orthorhombic lithium indium sulfide by r²SCAN -> formation energy per atom -1.14 eV per atom
hexagonal manganese arsenide by MACE-MPA-0 (a learned potential that was trained on PBE), at its own relaxed structure and not DFT's -> formation energy per atom -0.24 eV per atom; vs expt.: formation enthalpy = -14 kcal/mol (298 K)
spinel disodium tungstate by LAK -> formation energy per atom -2.44 eV per atom; vs expt.: formation enthalpy = -1541.8 kJ/mol, or -2.2828 eV/atom (cubic, 298 K)
zinc potassium cyanide (K2Zn(CN)4) (space group No. 227) by vdW-DF3-opt2 -> formation energy per atom -0.16 eV per atom; vs expt.: formation enthalpy = -100 kJ/mol (298 K)
zabuyelite (lithium carbonate) (space group No. 15) by GGA-PBE -> formation energy per atom -1.91 eV per atom; vs expt.: formation enthalpy = -289.7 kcal/mol (298 K)
chromium difluoride (CrF2) (space group No. 14) by GGA-PBEsol -> formation energy per atom -2.12 eV per atom; vs expt.: formation enthalpy = -778 kJ/mol (298 K)
Be3Mn4Si3O12S (space group No. 218) by DFT-LDA -> formation energy per atom -2.39 eV per atom
Heusler Ru2MnSi (space group No. 225) by rev-vdW-DF2 -> formation energy per atom -0.43 eV per atom
CrB-type PrNi by optB88-vdW -> formation energy per atom -0.36 eV per atom; vs expt.: formation enthalpy = -56.2 kJ/mol, or -0.291 eV/atom (CrB type)
alpha-strontium metasilicate (space group No. 15) by PET-OMat (a learned potential that was trained on PBE), at its own relaxed structure and not DFT's -> formation energy per atom -3.02 eV per atom; vs expt.: formation enthalpy = -371.2 kcal/mol (single crystal, 298 K)
InBr (space group Cmcm) by PBE0 -> formation energy per atom -0.74 eV per atom; vs expt.: formation enthalpy = -41.9 kcal/mol, or -0.908 eV/atom (298 K)
Cs4Ge(P2Se6)2 (space group No. 29) by r2SCAN+rVV10 -> formation energy per atom -0.69 eV per atom